Calculated properties

LAK on r2SCAN geometries predicts that a Ga atom (bonded to 4 O; 3.37 Å from the defect) at an O vacancy (charge 0; the missing O was bonded to 2 In and 2 Zn; nearest metals In at 1.7 Å, Zn at 1.9 Å, In at 2.1 Å, Zn at 2.1 Å and Ga at 3.4 Å) in amorphous InGaZnO4 of low density (5.24 g/cm³) (remark: such values missed their lab check; a learned potential made the glass) has a quadrupole coupling C_Q of ⁷¹Ga of 23.8 MHz.